Computed values

formula; space group; system; functional; strain averaged over the two transverse directions [%]
SnSi9; I-4m2, tetragonal; +0.5% uniaxial strain along [001]; DFT (PBEsol); -0.143
PdCoSi4; R-3m, rhombohedral; -2% uniaxial strain along [0001]; r2SCAN meta-GGA; 0.786
Sn3S2Se4; P3m1; +0.75% uniaxial strain along [1-100]; r²SCAN+D3(BJ); -0.197
ZnMg6O7; R-3m, rhombohedral; +1.6% uniaxial strain along [0001]; DFT (PBE); -0.250
SnTiBa2O6; P4/mmm, tetragonal; -1% uniaxial strain along [001]; r2SCAN meta-GGA; 0.255
InRu6La2Si3; Pmm2, orthorhombic; -3% uniaxial strain along [001]; DFT (PBEsol); 1.039
ScGe2SbSe5; P3m1, trigonal; +3% uniaxial strain along [1-100]; rev-vdW-DF2; -0.696
TaGe2; P6222; -0.5% uniaxial strain along [0001]; r2SCAN meta-GGA; 0.096
MgZnO2; P3m1; -1.6% uniaxial strain along [0001]; DFT (PBE); 0.498
NbCrN2; P4/mmm, tetragonal; +0.8% uniaxial strain along [001]; DFT (PBEsol); -0.112
TiZrBa2O6; P4/mmm, tetragonal; +1.5% uniaxial strain along [110]; DFT (PBEsol); -0.354
beta-quartz silicon(IV) oxide; -; +4.5% uniaxial strain along [1-100]; DFT (PBEsol); -1.489
Sr2Hg4CdIn; R-3m; +0.8% uniaxial strain along [1-100]; DFT (PBEsol); -0.291
MoWSe4; P-6m2, hexagonal; -2.25% uniaxial strain along [0001]; PBE+D3(BJ); 0.159
In8AuCuMn2; P422, tetragonal; -1% uniaxial strain along [110]; DFT (PBE); 0.309
Al3GaO6; R-3, rhombohedral; -1.5% uniaxial strain along [0001]; DFT (PBEsol); 0.227